| compound | space group | case | functional | result |
|---|---|---|---|---|
| orthorhombic Zr₅Co | Cmmm | - | DFT-r2SCAN | density 6.840 g/cm³; mean distance to the nearest neighbour 2.832 Å; lattice constant a 5.004 Å; lattice constant b 15.12 Å; lattice constant c 3.306 Å; mean distance from the Zr site to its 14 nearest neighbours 3.240 Å |
| BaAg2SiS3Se | P21 | - | mBEEF | hole mass (harmonic mean over directions) 0.552 m_e |
| GaSbSe2Te | P3m1 | - | vdW-DF3-opt2 | density of states within about 0.2 eV of the Fermi level 0.133 states/eV per atom |
| rhombohedral C₃H₁₂BN | R3m | under 3 GPa pressure | PET-MAD-S 1.6+D3(BJ) (machine-learned potential) | volume 6.5 Å³/atom |
| tetragonal W₄Ni | I4/m | - | EAM (force field) | bulk modulus 227 GPa |
| tetragonal Ba₂TlO₃F | P4/nmm | in the Ba₂InO₃F lattice | DFT-HSE06 | calculated smallest direct gap 3.097 eV |
| RhCo6Al | P-6m2 | - | DFT-r2SCAN | density 8.759 g/cm³; mean distance to the nearest neighbour 2.498 Å; lattice constant a 5.071 Å; lattice constant c 4.115 Å; mean distance from the Al site to its 12 nearest neighbours 2.537 Å |
| rhombohedral ordered Sn₁.₅Si₂.₅Pb₃ | R3m | - | DFT-r2SCAN | formation energy 0.32 eV/atom |